[r2SCAN] AcOBr (P4/nmm): phonon free energy Fph(50 K) = 34 meV atom⁻¹, phonon free energy Fph(100 K) = 29 meV atom⁻¹, phonon free energy Fph(200 K) = 8 meV atom⁻¹, phonon free energy Fph(298 K) = -24 meV atom⁻¹, phonon free energy Fph(600 K) = -162 meV atom⁻¹, phonon free energy Fph(1000 K) = -404 meV atom⁻¹
[r2SCAN] B2 MgY: phonon free energy Fph(50 K) = 27 meV atom⁻¹, phonon free energy Fph(100 K) = 23 meV atom⁻¹, phonon free energy Fph(200 K) = 1 meV atom⁻¹, phonon free energy Fph(298 K) = -31 meV atom⁻¹, phonon free energy Fph(600 K) = -174 meV atom⁻¹, phonon free energy Fph(1000 K) = -423 meV atom⁻¹
[r2SCAN+U] CrAsO4 (Pnma): phonon free energy Fph(50 K) = 81 meV atom⁻¹, phonon free energy Fph(100 K) = 81 meV atom⁻¹, phonon free energy Fph(200 K) = 74 meV atom⁻¹, phonon free energy Fph(298 K) = 62 meV atom⁻¹, phonon free energy Fph(600 K) = -10 meV atom⁻¹, phonon free energy Fph(1000 K) = -159 meV atom⁻¹
[r2SCAN+U] trigonal CrMgAgF6 (P-31c): phonon free energy Fph(50 K) = 54 meV atom⁻¹, phonon free energy Fph(100 K) = 51 meV atom⁻¹, phonon free energy Fph(200 K) = 38 meV atom⁻¹, phonon free energy Fph(298 K) = 17 meV atom⁻¹, phonon free energy Fph(600 K) = -86 meV atom⁻¹, phonon free energy Fph(1000 K) = -279 meV atom⁻¹
[r2SCAN+U] sarcopside-type Ni3P2O8: phonon free energy Fph(50 K) = 88 meV atom⁻¹, phonon free energy Fph(100 K) = 87 meV atom⁻¹, phonon free energy Fph(200 K) = 80 meV atom⁻¹, phonon free energy Fph(298 K) = 68 meV atom⁻¹, phonon free energy Fph(600 K) = -4 meV atom⁻¹, phonon free energy Fph(1000 K) = -150 meV atom⁻¹
[r2SCAN] trigonal AlLaSi2 (P-3m1): phonon free energy Fph(50 K) = 41 meV atom⁻¹, phonon free energy Fph(100 K) = 38 meV atom⁻¹, phonon free energy Fph(200 K) = 24 meV atom⁻¹, phonon free energy Fph(298 K) = 0.0 meV atom⁻¹, phonon free energy Fph(600 K) = -115 meV atom⁻¹, phonon free energy Fph(1000 K) = -326 meV atom⁻¹
[r2SCAN] double perovskite NbLuCa2O6: phonon free energy Fph(50 K) = 60 meV atom⁻¹, phonon free energy Fph(100 K) = 58 meV atom⁻¹, phonon free energy Fph(200 K) = 48 meV atom⁻¹, phonon free energy Fph(298 K) = 30 meV atom⁻¹, phonon free energy Fph(600 K) = -62 meV atom⁻¹, phonon free energy Fph(1000 K) = -241 meV atom⁻¹
[r2SCAN] rhombohedral Cr2BaK2O8 (R-3m): phonon free energy Fph(50 K) = 65 meV atom⁻¹, phonon free energy Fph(100 K) = 62 meV atom⁻¹, phonon free energy Fph(200 K) = 47 meV atom⁻¹, phonon free energy Fph(298 K) = 24 meV atom⁻¹, phonon free energy Fph(600 K) = -83 meV atom⁻¹, phonon free energy Fph(1000 K) = -279 meV atom⁻¹
[r2SCAN] hexagonal Ba3CoC3N3 (P6_3/m): phonon free energy Fph(50 K) = 77 meV atom⁻¹, phonon free energy Fph(100 K) = 73 meV atom⁻¹, phonon free energy Fph(200 K) = 58 meV atom⁻¹, phonon free energy Fph(298 K) = 35 meV atom⁻¹, phonon free energy Fph(600 K) = -71 meV atom⁻¹, phonon free energy Fph(1000 K) = -265 meV atom⁻¹
[r2SCAN] rhombohedral Al2SrAs2O7 (R32): phonon free energy Fph(50 K) = 74 meV atom⁻¹, phonon free energy Fph(100 K) = 72 meV atom⁻¹, phonon free energy Fph(200 K) = 62 meV atom⁻¹, phonon free energy Fph(298 K) = 45 meV atom⁻¹, phonon free energy Fph(600 K) = -42 meV atom⁻¹, phonon free energy Fph(1000 K) = -212 meV atom⁻¹
[r2SCAN] Ti3Pt (Pm-3n): phonon free energy Fph(50 K) = 33 meV atom⁻¹, phonon free energy Fph(100 K) = 30 meV atom⁻¹, phonon free energy Fph(200 K) = 14 meV atom⁻¹, phonon free energy Fph(298 K) = -14 meV atom⁻¹, phonon free energy Fph(600 K) = -140 meV atom⁻¹, phonon free energy Fph(1000 K) = -367 meV atom⁻¹
[r2SCAN] orthorhombic Ga4Ca3O9 (Cmm2): phonon free energy Fph(50 K) = 65 meV atom⁻¹, phonon free energy Fph(100 K) = 64 meV atom⁻¹, phonon free energy Fph(200 K) = 54 meV atom⁻¹, phonon free energy Fph(298 K) = 37 meV atom⁻¹, phonon free energy Fph(600 K) = -52 meV atom⁻¹, phonon free energy Fph(1000 K) = -225 meV atom⁻¹
[r2SCAN] tetragonal ScCuOS (P4/nmm): phonon free energy Fph(50 K) = 47 meV atom⁻¹, phonon free energy Fph(100 K) = 44 meV atom⁻¹, phonon free energy Fph(200 K) = 30 meV atom⁻¹, phonon free energy Fph(298 K) = 6 meV atom⁻¹, phonon free energy Fph(600 K) = -107 meV atom⁻¹, phonon free energy Fph(1000 K) = -314 meV atom⁻¹
[r2SCAN+U] triclinic MnMg2SbO6 (P1): phonon free energy Fph(50 K) = 73 meV atom⁻¹, phonon free energy Fph(100 K) = 72 meV atom⁻¹, phonon free energy Fph(200 K) = 66 meV atom⁻¹, phonon free energy Fph(298 K) = 54 meV atom⁻¹, phonon free energy Fph(600 K) = -20 meV atom⁻¹, phonon free energy Fph(1000 K) = -172 meV atom⁻¹
[r2SCAN+rVV10] C2H12F6N2Si (Pnnm): phonon free energy Fph(50 K) = 212 meV atom⁻¹, phonon free energy Fph(100 K) = 211 meV atom⁻¹, phonon free energy Fph(200 K) = 204 meV atom⁻¹, phonon free energy Fph(298 K) = 192 meV atom⁻¹, phonon free energy Fph(600 K) = 136 meV atom⁻¹, phonon free energy Fph(1000 K) = 23 meV atom⁻¹
[r2SCAN] monoclinic Ga4MnZnS8 (C2): phonon free energy Fph(50 K) = 42 meV atom⁻¹, phonon free energy Fph(100 K) = 39 meV atom⁻¹, phonon free energy Fph(200 K) = 23 meV atom⁻¹, phonon free energy Fph(298 K) = -1 meV atom⁻¹, phonon free energy Fph(600 K) = -118 meV atom⁻¹, phonon free energy Fph(1000 K) = -331 meV atom⁻¹
[r2SCAN] tetragonal PdHo2BaO5 (P4/mbm): phonon free energy Fph(50 K) = 52 meV atom⁻¹, phonon free energy Fph(100 K) = 50 meV atom⁻¹, phonon free energy Fph(200 K) = 36 meV atom⁻¹, phonon free energy Fph(298 K) = 14 meV atom⁻¹, phonon free energy Fph(600 K) = -92 meV atom⁻¹, phonon free energy Fph(1000 K) = -290 meV atom⁻¹
[r2SCAN] monoclinic Mo2ScO7F (P2/c): phonon free energy Fph(50 K) = 73 meV atom⁻¹, phonon free energy Fph(100 K) = 72 meV atom⁻¹, phonon free energy Fph(200 K) = 63 meV atom⁻¹, phonon free energy Fph(298 K) = 47 meV atom⁻¹, phonon free energy Fph(600 K) = -36 meV atom⁻¹, phonon free energy Fph(1000 K) = -201 meV atom⁻¹
[r2SCAN+rVV10] orthorhombic Cu2K4SbAs (Amm2): phonon free energy Fph(50 K) = 20 meV atom⁻¹, phonon free energy Fph(100 K) = 13 meV atom⁻¹, phonon free energy Fph(200 K) = -15 meV atom⁻¹, phonon free energy Fph(298 K) = -55 meV atom⁻¹, phonon free energy Fph(600 K) = -221 meV atom⁻¹, phonon free energy Fph(1000 K) = -501 meV atom⁻¹
[r2SCAN+U] trigonal Nb2CrBa3O9 (P-3m1): phonon free energy Fph(50 K) = 57 meV atom⁻¹, phonon free energy Fph(100 K) = 56 meV atom⁻¹, phonon free energy Fph(200 K) = 46 meV atom⁻¹, phonon free energy Fph(298 K) = 27 meV atom⁻¹, phonon free energy Fph(600 K) = -66 meV atom⁻¹, phonon free energy Fph(1000 K) = -247 meV atom⁻¹
[r2SCAN+rVV10] monoclinic Sn2K2Se5 (C2/c): phonon free energy Fph(50 K) = 22 meV atom⁻¹, phonon free energy Fph(100 K) = 15 meV atom⁻¹, phonon free energy Fph(200 K) = -12 meV atom⁻¹, phonon free energy Fph(298 K) = -50 meV atom⁻¹, phonon free energy Fph(600 K) = -212 meV atom⁻¹, phonon free energy Fph(1000 K) = -485 meV atom⁻¹
[r2SCAN] monoclinic YLiP4O12 (C2/c): phonon free energy Fph(50 K) = 99 meV atom⁻¹, phonon free energy Fph(100 K) = 98 meV atom⁻¹, phonon free energy Fph(200 K) = 91 meV atom⁻¹, phonon free energy Fph(298 K) = 78 meV atom⁻¹, phonon free energy Fph(600 K) = 10 meV atom⁻¹, phonon free energy Fph(1000 K) = -132 meV atom⁻¹
[r2SCAN] monoclinic WRb2O4 (C2/m): phonon free energy Fph(50 K) = 53 meV atom⁻¹, phonon free energy Fph(100 K) = 48 meV atom⁻¹, phonon free energy Fph(200 K) = 28 meV atom⁻¹, phonon free energy Fph(298 K) = -2 meV atom⁻¹, phonon free energy Fph(600 K) = -129 meV atom⁻¹, phonon free energy Fph(1000 K) = -354 meV atom⁻¹
[r2SCAN] tetragonal SrBa4O5 (I4/m): phonon free energy Fph(50 K) = 31 meV atom⁻¹, phonon free energy Fph(100 K) = 27 meV atom⁻¹, phonon free energy Fph(200 K) = 6 meV atom⁻¹, phonon free energy Fph(298 K) = -25 meV atom⁻¹, phonon free energy Fph(600 K) = -162 meV atom⁻¹, phonon free energy Fph(1000 K) = -404 meV atom⁻¹